DFT results

| compound | space group | case | theory | bulk modulus [GPa] |
|---|---|---|---|---|
| Mn2 O6 Sn1 Ti1 | R3, no. 146 | - | MACE-MPA-0 (machine-learned potential) | 163 |
| TaNbP2 | P3m1 | - | PET-OMAD-S (machine-learned potential) | 178 |
| Al3 As1 P2 | P3m1, no. 156 | - | DFT (LDA) | 85 |
| C1 N4 Ta2 W3 | P3m1, no. 156 | - | PET-OMat-S (machine-learned potential) | 347 |
| ordered In0.5Ga0.5S | R3m, no. 160 | constrained to the InGaSe2 lattice | PBE+D3(BJ) | 11 |
| Al6P2NAs3 | P31m | - | GFN1-xTB (tight binding) | 71 |
| CaGa2 | Fd-3m | - | DFT-r2SCAN | 57 |
| O4 Zn3 | Fd-3m, no. 227 | - | PET-MAD-S 1.6 (machine-learned potential) | 153 |
| Pb1 S1 Se2 Zn2 | P-3m1, no. 164 | - | DFT-PBE | 64 |
| Ag3 Gd1 Si2 | P6/mmm, no. 191 | - | MACE-MPA-0 (machine-learned potential) | 83 |
| YNbO4 | Cmmm | - | PET-OMat-S (machine-learned potential) | 165 |
| ordered In0.5Al0.5As0.75Sb0.25 | Pm, no. 6 | - | DFT-PBEsol | 59 |
| Ga1 Hf2 Zr3 | P-6m2, no. 187 | - | PET-OMat-S (machine-learned potential) | 95 |
| As2 Mg1 O6 | Cmmm, no. 65 | - | MACE-MPA-0 (machine-learned potential) | 146 |
| Mn1 O4 Ti1 | Cmmm, no. 65 | - | SevenNet-l3i5 (machine-learned potential) | 216 |
| As1 In3 P2 | I-4m2, no. 119 | - | DFT-PBE | 53 |
| ordered Cd0.5Mg0.5 | P-6m2, no. 187 | - | DFT-PBE | 42 |
| Co4 In1 Li1 Se8 | F-43m, no. 216 | - | PET-OMat-S (machine-learned potential) | 67 |
| Rh1 Ru2 Ta1 | P4/mmm, no. 123 | - | SevenNet-0 (machine-learned potential) | 272 |
| cubic barium zirconate | Pm-3m, no. 221 | - | DFT-PBE | 149 |
| Y3Sc4N7 | Cm | - | PET-OMAD-S (machine-learned potential) | 177 |
| C1 Hf1 N1 Zr1 | P4/mmm, no. 123 | - | PET-OMAD-S (machine-learned potential) | 237 |
| Se4 Sn1 Ta1 | P-3m1, no. 164 | - | PBE+D3(BJ) | 41 |
| Nb1 O4 Ru1 | Cmmm, no. 65 | - | PET-OMat-S (machine-learned potential) | 214 |